Q: What does LDA give for RhBr3 in C2/m, no. 12 (1 GPa)?
A: The calculated band gap is 0.98 eV.

Q: What does WC give for KTlI2 in R3m, no. 160 (+3% axial strain in the [11-20] direction)?
A: The lowest optical phonon frequency at Γ (imaginary shown as negative) is 46.15 cm-1.